crystal	space group	system	method	remark	result
van der Waals stack of 3 MoS2 monolayers in an AbA–BaB–AbA arrangement	-	anion positions in capital letters, lowest atomic plane first	LDA	not checked against measurements	lattice constant (fixed at the lone layer's) 3.120 Å; electrostatic potential step (vacuum above minus below) 0.0 mV; out-of-plane 2D polarization (positive upward) 0.000 pC/m
tetragonal PbTiO3	P4mm	interstitial P, in the growth that favours it most, with chemical potentials relative to the elements of -2.64 eV for P	r²SCAN with HSE06 band edges	a lower state may be missing; an unsure finite-size correction; not checked against measurements	formation energy with Fermi level at valence band top (charge +5) -3.14 eV; formation energy with Fermi level at valence band top (charge +4) -1.86 eV
Si(100)-(2×1) with 0.5 ML OH and 0.5 ML H (one of each on every dimer, OH all on one side of the row)	-	band of the antisymmetric Mo-O stretch of O bonded to Mo (one mode per cell) at the reacting site after the step O-H* + MoO2Cl2 → O-MoO2Cl* + HCl, slab model with a cell area of 1.2 nm²	PBEsol	the product may have lower forms	mean length of the stretching bonds 1.693 Å
Al adatom on a free-standing 1H-MoS2 monolayer with a V_S2 column vacancy (top and bottom S of the same column missing)	-	-	RPBE on r²SCAN+rVV10 geometries	not checked against measurements; assumes that the spin changes freely	barrier to pass through the sheet from where it lands 2.49 eV
hydrogenated amorphous silicon carbonitride (SiCN:H) with 21% H (modelled as Si46N32C26H28)	-	reaction Si-H + HF → Si-F + H2 of one molecule with one Si-H bond, at one 1.47 Å bond picked for a low transition state, with the attacked Si bonded to 1 H, 2 N and 1 C, and the leaving H to 1 Si, in the product	r²SCAN+rVV10	the glass is a bond-switching model	Bader charge of the attacked Si 3.01 e; Bader charge of the molecule's F -0.88 e
monoclinic ZrO2	P21/c	As on O's site, charge +2, spin 1/2, on the O site with 3 Zr at a mean 2.09 Å, about C1 symmetry, nucleus: Zr with 6 O at 2.03 to 2.34 Å and 1 As at 2.86 Å, 2.86 Å from the atom with the most spin	HSE06	this charge is never the stable one	quadrupole coupling eQVzz/h of ⁹¹Zr -42.8 MHz; field-gradient asymmetry η 0.87; net spin on the atom (in its Voronoi cell) 0.100 electrons; net s spin on the atom (in its PAW sphere) 0.010 electrons; net p spin on the atom (in its PAW sphere) 0.005 electrons; net d spin on the atom (in its PAW sphere) 0.042 electrons
amorphous SiO2 with 4.1 OH/nm²	-	reaction O-[C3H9Si]* + Ru(EtCp)2 → O-Ru(EtCp)* + [C3H9Si]EtCp (Ru(EtCp)2 = bis(ethylcyclopentadienyl)ruthenium) at a full inhibitor layer of (diethylamino)trimethylsilane (bound by SiMe3(NEt2) + H* → SiC3H9* + C4H11N; 2.8 per nm²), at a gas pressure of 10 Pa, in a 1.45 nm² simulation cell	transition-state theory on optB88-vdW//r²SCAN+rVV10	not checked against measurements; a structure isn't fully relaxed; from a constrained structure, not a true saddle; one patch of a glass that a learned potential made; the final products' energy is unknown; the slab has a lower form; with estimated vibrations	log10 of the net rate per site in s⁻¹, ignoring competing reactions (150 °C) -29.0; log10 of the net rate per site in s⁻¹, ignoring competing reactions (250 °C) -24.1; log10 of the net rate per site in s⁻¹, ignoring competing reactions (350 °C) -20.7
gas-phase reaction GeEt4 + H2O → GeEt3(OH) + C2H6	-	-	ωB97M(2)//PBE0-D3(BJ)	not checked against measurements; the barrier from the reactants' complex may be much higher	activation enthalpy at 298 K (one step, from separated reactants) 214.0 kJ/mol
single Li atom on unsupported 1H-phase MoS2 monolayer with a Mo vacancy and three of the S atoms bonded to it also missing, cut from the upper face	-	adsorbed from above, 77-atom sheet supercell	r²SCAN+rVV10	-	highest filled level relative to the vacuum (on the atom's side) -4.99 eV; lowest empty level relative to the vacuum (on the atom's side) -4.59 eV
bare W(110)	-	ordered monolayer of the thiol C12H10S (R-SH → RS* + ½ H2, R = biphenyl-4-yl)	BEEF-vdW on rev-vdW-DF2 geometries	not checked against measurements; a small difference, which magnifies errors	reaction energy per added molecule (on going from 3.54 to 4.04 per nm², negative if favourable) -1.9 eV; reaction energy per added molecule (on going from 4.04 to 4.72 per nm², negative if favourable) -2.7 eV
amorphous In-Ga-Zn oxide (In:Ga:Zn = 2:1:1)	-	O atom (bonded to 2 In and 1 Ga at 1.96 to 2.11 Å), defect-free, quenched sample 4	r2SCAN	such values missed their lab check; a learned potential made the glass; the sign means little, as η is near 1	quadrupole coupling C_Q of ¹⁷O -3.52 MHz; field-gradient asymmetry η 0.91
atomic aluminum overlayer on the platinum (111) surface	-	periodic surface cell of 1.29 square nanometres	RPBE//rev-vdW-DF2	not checked against measurements	mean formation energy per adsorbate (0.8 per nm², against Al(s)) -1.25 eV; mean formation energy per adsorbate (2.3 per nm², against Al(s)) -1.17 eV; mean formation energy per adsorbate (4.7 per nm², against Al(s)) -1.23 eV; mean formation energy per adsorbate (7.0 per nm², against Al(s)) -1.06 eV; mean formation energy per adsorbate (9.3 per nm², against Al(s)) -1.02 eV; mean formation energy per adsorbate (11.7 per nm², against Al(s)) -0.96 eV
MoO2Cl2 adsorbate on a bare α-MoO3(010) slab	-	undissociated, 0.77 molecules/nm²	rev-vdW-DF2//r²SCAN+rVV10	not checked against measurements	adsorption energy (negative if bound) -0.34 eV
the gas-phase dissociation NiI → Ni + I	-	-	B2GP-PLYP-D3(BJ)//ωB97X-D3(BJ)	not checked against measurements; includes a large, rough spin-orbit shift	bond dissociation energy at 0 K 2.91 eV
SiBrCl(ads) → SiCl(ads) + Br(ads) on C54-TiSi2(131) (Si/Ti termination, a < b < c)	-	-	RPBE//rev-vdW-DF2	further bonds break past the saddle	activation barrier from the adsorbed reactant 0.00 eV
Ge-doped t-ZrO2 (P42/nmc, 18.8% Ge on cation sites)	-	stress-free, Zr26Ge6O64 SQS supercell, one configuration	LDA	the same calculation in r2SCAN+rVV10 missed its lab check	mean static permittivity (at fixed strain) 31.7; lowest principal static permittivity (at fixed strain) 19.9; middle principal static permittivity (at fixed strain) 35.3; highest principal static permittivity (at fixed strain) 39.8
gaseous Zr(NEtMe)2	-	name: bis(ethylmethylamido)zirconium	ωB97X-D3(BJ)	a ground state's spin is unsure	Hirshfeld charge on the Zr atom 0.26 e; Hirshfeld charge on each ethylmethylamido ligand -0.12 e
Ru(C2H5)(CO)2* → Ru(C2H5)(CO)* + CO* on Ru(0001)	-	-	optB88-vdW//rev-vdW-DF2	this method puts whole depositions too far uphill	reaction energy (each species adsorbed separately) 0.00 eV
reaction 3 Rh(C2H4)2Cp(g) + 8 SiH2I2(g) → Rh3Si4(s) + 3 CpH(g) + 4 SiI4(g) + 6 C2H4(g) + 13/2 H2(g)	-	-	CCSD(T) with measured sublimation enthalpies and rev-vdW-DF2's formation energy of the solid	-	reaction enthalpy at 298 K -5.29 eV
trigonal Pt2Al3	P-3m1	off-stoichiometric, +0.2 at.% Pt	RPBE + transition-state theory with r²SCAN vibrations	the same calculation in r2SCAN missed its lab check on diffusion in compounds; a lower path may exist	Arrhenius activation energy at 300 °C of the net-transport (not tracer) diffusivity of whole formula units (in the basal plane) 1.83 eV; log10 of the net-transport (not tracer) diffusivity of whole formula units in cm²/s at 100 °C (in the basal plane) -28.1; log10 of the net-transport (not tracer) diffusivity of whole formula units in cm²/s at 300 °C (in the basal plane) -20.2; log10 of the net-transport (not tracer) diffusivity of whole formula units in cm²/s at 400 °C (in the basal plane) -17.7
O interstitial in amorphous InGaZnO4 (cooling rate 270 K/ps)	-	at a site where it rests at charge 0 as a peroxide ion, with O bonded to In at 2.18 Å, In at 2.21 Å, and O bonded to In at 2.11 Å, Fermi level at the conduction band minimum, against ½O2	DD-PBE0	a learned potential made the glass; not checked against measurements, and a related check on crystals missed; a single hole may be bound too weakly; one site in one model	formation energy (charge -1) 0.25 eV
the gas-phase abstraction Ru(cymene)(tmm) + H → Ru(cyclo[C(C(CH3)2)CHCHC(CH3)CHCH])(tmm) + H2	-	cymene: p-cymene, tmm: trimethylenemethane	PBE0-D3(BJ)//ωB97X-D3(BJ)	the same calculation in ωB97M-V missed its lab check on activation energies	activation enthalpy at 298 K (from separated reactants, doublet path) 0.1 kJ/mol
a-SiCN:H with 39 at.% H (modeled as Si36N22C28H54)	-	reaction Si-C + H2S → Si-SH + H-C of one molecule with one Si-C bond, mean value for 3 representative bonds	rev-vdW-DF2 on r²SCAN+rVV10 geometries	the same calculation in r2SCAN+rVV10 missed its lab check on reaction energies; the glass is a bond-switching model; many such bonds gave no path	reaction energy (from the free gas and the empty glass, negative if favourable) 1.33 eV
an extra Ga atom in amorphous SiO2	-	charge +3, Fermi level at mid-gap, mean over cells' lowest sites	r2SCAN	not checked against measurements; a learned potential made the glass	solution energy (against bulk Ga) 6.54 eV; solution energy (against a free Ga atom) 3.70 eV
free-standing (101) slab of polar orthorhombic (Pca21) HfO2 with 8 cation layers	-	bare slab, polar direction along c	HSE06 on r²SCAN+rVV10 geometries	not checked against measurements; it may have no barrier to the lower form; only metastable	vacuum level at the polarization's positive face minus that at its negative face -2.77 eV
the gas-phase dissociation SiH(NEt2)2 → Si(NEt2)2 + H	-	-	ωB97M-V//ωB97X-D3(BJ)	not checked against measurements	bond dissociation energy at 0 K 1.78 eV
gas-phase dissociation InH3(OMe2) → InH3 + Me2O	-	-	PBE0-D3(BJ)//ωB97X-D3(BJ)	not checked against measurements	bond dissociation energy at 0 K 0.53 eV
orthorhombic HfAl	Cmcm	randomly located aluminum vacancy defects (V_Al), 12% of Al sites, equivalent to 6.2 per 100 total lattice sites	r²SCAN on PBEsol geometries	-	rough share of the projected density of states at the Fermi level (on Hf) 93 %; rough share of the projected density of states at the Fermi level (on Al) 7 %
the gas-phase reaction SnCl3(StBu) → SnCl3(SH) + Me2C=CH2	-	-	CCSD(T)//PBE0-D3(BJ)	not checked against measurements	reaction enthalpy at 298 K 85.1 kJ/mol
amorphous multicomponent oxide with In, Ga and Zn cations in a mole ratio of 1:3:6	-	O atom (bonded to 1 In, 2 Ga and 1 Zn; 3.19 Å from the defect) at interstitial H (charge +1; as a hydroxyl; nearest metals Zn at 2.5 Å, Zn at 2.7 Å, In at 2.7 Å, Zn at 2.7 Å and Ga at 2.8 Å)	r2SCAN	not checked against measurements; a learned potential made the glass; includes a lasting rearrangement of the glass; without the cell's charged background, about 0.2 eV higher per unit of positive charge; with the core hole its sign may differ	initial-state O 1s binding-energy shift (relative to its element's mean in the defect-free film) 0.71 eV; initial-state O 1s binding-energy shift (relative to the same atom without the defect) 0.09 eV
gas-phase reaction InMe2Cl + HF → InMeFCl + CH4	-	-	ωB97M(2)//PBE0-D3(BJ)	not checked against measurements	reaction enthalpy at 298 K -82.9 kJ/mol
gaseous SiH2(SiMe3)⁻	-	singlet, anion of: dihydrido(trimethylsilyl)silicon	ωB97X-D3(BJ)	-	Hirshfeld charge on the central Si atom -0.38 e; Hirshfeld charge on each lone H on the central Si -0.14 e; Hirshfeld charge on the trimethylsilyl ligand -0.33 e